First-principles data

| Formula | System | Functional | Remark | Energy of mixing from MoTe2 and WTe2 as such sheets [meV/atom] |
|---|---|---|---|---|
| ordered Mo₀.₇₅W₀.₂₅Te₂ | atomically thin sheet | HSE | doubtful: it includes the strain energy of another functional's geometry | -1.073 |